Formula	Space group	System	Functional	Remark	Electron affinity [eV]	measured
CdO	-	(001) film, about 12 Å thick, with Mg for the outermost Cd	DFT-PBE	-	4.33	-
Sb₂SSeTe	R3m	nanosheet, 3-layer	r2SCAN+D4	doubtful	4.45	-
α-MgH₂	-	(001) face, 13.5 Å thick film	DFT (r2SCAN)	-	1.65	-
Sc₄SSe₃Te₂	-	nanosheet	hybrid DFT (HSE06)	-	4.73	-
BCT-ZnO	-	(110) face, 5.9 Å thick film	HSE06@PBE	-	4.61	ZnO (phase not stated): electron affinity 4.1 eV (from conduction band level)
Ge3C	P3m1	(11-20) surface, 7.3 Å film	DFT-PBE	-	4.28	-
Li₄PCl	R3̄m	(112̄0) face, 6.3 Å thick film	DFT-PBEsol	-	2.81	-
Si₃Ge	Imm2	(010) face, slab thickness 12.9 Å, H-passivated	HSE06@PBE	-	3.61	-